DFT results

## hexagonal La<sub>2</sub>O<sub>3</sub>, N<sub>O</sub>-N<sub>O</sub> associate, charge +2, spin 1, on the O site with 6 La at a mean 2.73 Å and the O site with 4 La at a mean 2.39 Å, about Cs symmetry, nucleus: La with 5 O at 2.28 to 2.66 Å and 2 N at 2.47 to 3.04 Å, 3.04 Å from the atom with the most spin, mean of 2 alike
DD-PBE0 on HSE06 geometries results
remark: the isotropic part lacks core polarization
isotropic part of the ¹³⁹La hyperfine tensor: 34.2 MHz
axial component T of the ¹³⁹La A-tensor (A∥ = a<sub>iso</sub> + 2T): 7.89 MHz